BiTaO4 (C2/c) / DFT-r2SCAN / quadrupole coupling size (Ta): 1304 MHz / highest NQR line (Ta): 279 MHz
Ba₆I₃PSe₂ (C2/m) / DFT-HSE06 / calculated band gap with spin-orbit coupling: 0.00 eV